* Se$_{7}$Ta$_{2}$TeW$_{2}$ (space group #6), Sc-on-Ta substitution (next to 5 Se and 1 Te), 1 in 4: rVV10 DOS within ~0.4 eV of E$_{F}$ 0.520 states/eV per atom
* FeMnNi$_{8}$Pt$_{2}$ (space group #12): DFT-r2SCAN DOS within ~0.4 eV of E$_{F}$ 0.761 states/eV per atom, spin polarization around the Fermi energy -59.94 %, G$_{H}$ 100.0 GPa, Hill-averaged Young's modulus 258.8 GPa, highest spin magnetic moment among all atomic sites 3.821 Bohr magnetons, E$_{mix}$ (ref. MnPtNi$_{4}$ and FePtNi$_{4}$, both Cmmm) -2.798 meV/atom
* Cu$_{3}$Pd$_{4}$Pt (space group #51), neutral antisite Pd on the Pt sublattice, 32-atom cell: DFT-r2SCAN average outward breathing displacement of the defect's nearest neighbours 0.002 angstrom, largest host-atom relaxation distance 0.010 angstrom
* Co$_{3}$Pd (space group #123), neutral interstitial O, 32-atom cell, Co-rich: DFT-PBEsol E$_{f}$ 2.3 eV
* Ge$_{3}$Si$_{3}$Y$_{2}$ (space group #12): DFT-r2SCAN volume per atom 20 A^3/atom
* SSe$_{2}$ (space group #4), neutral vacant S site, 48-atom cell: r2SCAN+D3(BJ) average outward breathing displacement of the defect's nearest neighbours -0.318 angstrom, largest host-atom relaxation distance 0.571 angstrom
* TiNb4Mo5 (space group P4/mmm), (110) surface, 4.5 Å film: DFT-r2SCAN (remark: doubtful) DOS within ~0.2 eV of E$_{F}$ 1.504 states/eV per atom
* CaGa$_{3}$Rh (space group #107), (100) surface, 6.3 Å film: PET-OMat-S (machine-learned potential) surface formation energy 0.8 J m-2
* Sc2IrNiPt2 (space group C2/m): DFT-PBEsol (remark: doubtful: the cell and its end members may not have kept one structure) E$_{mix}$ (ref. Sc$_{2}$IrNi$_{3}$ and Sc$_{2}$IrPt$_{3}$, both R$\bar{3}$m) -60.19 meV/atom
* AlB2-type titanium diboride (space group #191), Zn-on-Ti substitution, 1 in 8: DFT-r2SCAN ΔE$_{sub}$ 5.2 eV
* In2AlPAs2 (space group P3m1), Si substituting for As (site 3 of 4), 1 in 16: TPSSh (remark: doubtful: a missing or small moment may come from starting with too little spin, or none) net spin magnetic moment per cell 0.000 Bohr magnetons, highest spin magnetic moment among all atomic sites 0.000 Bohr magnetons
* F$_{6}$NiSn$_{2}$ (space group #147), (10$\bar{1}$0) surface, 10.1 Å film: DFT-HSE06 EA 2.8 eV
* brownmillerite dicalcium aluminate, Na-on-Ca substitution, 1 in 8: PBEsol+D3(BJ) (remark: doubtful: it includes the strain energy of another functional's geometry) ΔE$_{sub}$ 4.5 eV
* copper germanium telluride (Cu$_{2}$GeTe$_{3}$) (space group #8), Si-on-Te substitution (next to 2 Cu and 2 Ge), 1 in 15: DFT-PBEsol DOS within ~0.4 eV of E$_{F}$ 0.282 states/eV per atom
* InSbSe3, sheet: HSEsol (remark: doubtful) valence band maximum below the vacuum level 5.6 eV
* Ba$_{2}$FInO$_{3}$ (space group #129), (100) surface, 4.2 Å film: DFT-r2SCAN valence band maximum below the vacuum level 4.5 eV